We ran r2SCAN+rVV10 on the etch step (*Si)2(*SiCl)Si• + CHF3(g) → (*Si)2(*SiCl)SiF + CHF2(g) (the dangling bond taking F from CHF3) on Si(100)-2×1 with the dangling bond of every dimer atom saturated by one Cl (1.18 nm² cell) and found that its ZPE(TS) − ZPE(adsorbed reactant) is -0.06 eV, its vibrational zero-point correction to the saddle-point energy relative to the infinitely separated reactants is -0.05 eV, its ΔZPE_ads (before reaction) is 0.01 eV and its zero-point vibrational energy (ZPVE) correction to the reaction energy, with reactants and products at infinite separation is -0.09 eV.
We ran r2SCAN+rVV10 on the etch step (*N)2SiF2 + HF(g) → (*N)SiF3 + *NH (HF breaking the Si-N back bond; once the site has reacted with 1 HF) on F/NH-terminated a-Si3N4 (4.3 F/nm², 4.3 NH/nm²) (at the Si that starts bonded to F at 1.58, F at 1.58, N at 1.72 and N at 1.74 Å, whose 1.72 Å bond breaks, 1.16 nm² cell) (remark: one patch of a glass that a learned potential made; one site of one small amorphous model; the surface is metastable, as it has a lower form) and found that its ZPE(TS) − ZPE(adsorbed reactant) is -0.07 eV, its vibrational zero-point correction to the saddle-point energy relative to the infinitely separated reactants is 0.00 eV and its ΔZPE_ads (before reaction) is 0.07 eV.
We ran r2SCAN+rVV10 on the etch step H2O2(g) → H2O (near the surface, with no covalent bond to it) + O (on the site's own Ge and its neighbour Si), with the surface's Ge-Si (the named bond) parted (the first reaction of H2O2 near the Ge-Si dimer bond of (*Si)2(*SiH)GeH) on Si0.5Ge0.5(100)(2×1) with one H per dimer atom (at a site where one Si atom starts bonded to H at 1.49, Ge at 2.38, Ge at 2.39, Ge at 2.44 Å, 1.22 nm² cell) (remark: one random arrangement of the alloy) and found that its zero-point vibrational energy correction to the barrier from the adsorbed state is -0.05 eV, its change in zero-point energy from the separated reactants to the transition state is -0.01 eV, its zero-point vibrational energy correction to the adsorption energy before reaction is 0.03 eV and its change in zero-point energy from the separated reactants to the product is 0.04 eV.
When the reaction O-AlMe2* + NH3 → O-AlMe(NH2)* + CH4 (co-reactant's ligand exchange; following O-H* + AlMe3 → O-AlMe2* + CH4; the grafted Al is bonded to one O and one OH of the surface) on SiO2(101) surface (α-cristobalite) bearing 4.9 OH/nm² as single silanols (1.63 nm² cell) is calculated with r2SCAN+rVV10, the zero-point correction to Ea from the adsorbed state is -0.08 eV, the ZPE contribution to the saddle-point energy relative to the separated reactants is 0.01 eV and the ΔE_ZPE of adsorption, prior to reaction is 0.09 eV.
When the reaction Ga(CH3)2* + H* → GaCH3* + CH4(g) (elimination from an adsorbed fragment; the group's CH3 leaves with the other site's H) at neighbouring atoms of two dimers in one row (Ge-Ga(CH3)2 and Ge-H) on otherwise H-covered Ge(001) with a (2×1) reconstruction (2.56 nm² cell) is calculated with r2SCAN+rVV10, the zero-point energy correction to the activation energy is -0.05 eV and the zero-point vibrational energy (ZPVE) correction to the reaction energy for forming the separated products is 0.04 eV.
We ran r2SCAN+rVV10 on the reaction SiH3(NiPr2) → SiH3* + NiPr2* (dissociative adsorption) on pristine Ru(0001) surface (1.01 nm² cell) (remark: other bonds change too) and found that its zero-point-energy correction to the energy barrier from the initial state of the path is -0.04 eV, its ZPE contribution to the saddle-point energy relative to the separated reactants is -0.18 eV and its zero-point correction to ΔE_rxn, from the separated reactants to the product is -0.15 eV.
When the ligand transfer F* + Si(CH3)3(NMe2) → NMe2* + SiF(CH3)3, which hands NMe2 to a top Zn atom (originally bonded to 4 F and 1 O) on fluorine-passivated wurtzite ZnO(10-10) with 11.9 fluorine atoms per nm² (1.34 nm² cell) is calculated with r2SCAN+rVV10 (remark: the surface is metastable, as it has a lower form), the zero-point vibrational energy correction to the barrier from the adsorbed state is -0.02 eV, the change in zero-point energy from the separated reactants to the transition state is -0.02 eV, the zero-point vibrational energy correction to the adsorption energy before reaction is 0 eV and the ZPE(separated products) − ZPE(separated reactants) is 0.00 eV.
We ran r2SCAN+rVV10 on the reaction O-H* + HfI4 → O-HfI3* + HI (first ligand exchange) on hydroxylated monoclinic HfO2(-111), with 2.3 terminal OH and 2.3 bridging OH per nm² (1.31 nm² cell) (remark: other bonds change too) and found that its zero-point correction to Ea from the adsorbed state is -0.18 eV and its ΔE_ZPE of adsorption, prior to reaction is 0.04 eV.